Calculated properties

one Ca atom on free-standing monolayer 1T-SnS2 with one S vacancy in the upper face, where it lands from above, in a periodic sheet of 47 atoms
functional: HSE06+rVV10 on r²SCAN+rVV10 geometries
highest filled level relative to the vacuum (on the atom's side): -5.57 eV
lowest empty level relative to the vacuum (on the atom's side): -4.20 eV

one cesium atom on an unsupported 1H-WS₂ monolayer with two neighbouring sulfur vacancies on the upper side, adatom arriving from the upper side, at its relaxed position, 79-atom periodic layer
functional: HSE06+rVV10 on r²SCAN+rVV10 geometries
highest filled level relative to the vacuum (on the atom's side): -4.30 eV
lowest empty level relative to the vacuum (on the atom's side): -3.54 eV

one scandium atom on an unsupported 1H-MoSe₂ monolayer with two neighbouring columns of selenium removed, as-landed position, N_sheet = 77 with PBC
functional: r²SCAN+rVV10
highest filled level relative to the vacuum (on the atom's side): -4.75 eV
lowest empty level relative to the vacuum (on the atom's side): -4.46 eV

one V atom on free-standing monolayer GaSe with one Se vacancy in the upper face, where it lands from above, in a periodic sheet of 63 atoms
functional: r²SCAN+rVV10
highest filled level relative to the vacuum (on the atom's side): -5.11 eV
lowest empty level relative to the vacuum (on the atom's side): -4.22 eV

one Fe atom on suspended single-layer 1H-WSe₂ with one O substituting for Se on the upper side, adatom arriving from the upper side, at its relaxed position, 81-atom periodic layer
functional: HSE06+rVV10 on r²SCAN+rVV10 geometries
highest filled level relative to the vacuum (on the atom's side): -4.22 eV
lowest empty level relative to the vacuum (on the atom's side): -3.57 eV

one hafnium atom on an unsupported 1H-WSe₂ monolayer with two neighbouring columns of selenium removed, as-landed position, N_sheet = 77 with PBC
functional: HSE06+rVV10 on r²SCAN+rVV10 geometries
highest filled level relative to the vacuum (on the atom's side): -5.15 eV
lowest empty level relative to the vacuum (on the atom's side): -3.99 eV

one In atom on free-standing monolayer 1H-MoS2 with one S vacancy in the upper face, at 2% biaxial tension, where it lands from above, in a periodic sheet of 80 atoms
functional: r²SCAN+rVV10
highest filled level relative to the vacuum (on the atom's side): -5.46 eV
lowest empty level relative to the vacuum (on the atom's side): -4.87 eV

Sr adatom on free-standing single-layer 1H-MoS₂ with a 21.8° tilt boundary of 5- and 7-fold rings containing Mo-Mo bonds, as-landed position, N_sheet = 120 with PBC
functional: HSE06+rVV10 on r²SCAN+rVV10 geometries
remark: the cell has a second, opposite boundary
highest filled level relative to the vacuum (on the atom's side): -5.20 eV
lowest empty level relative to the vacuum (on the atom's side): -4.50 eV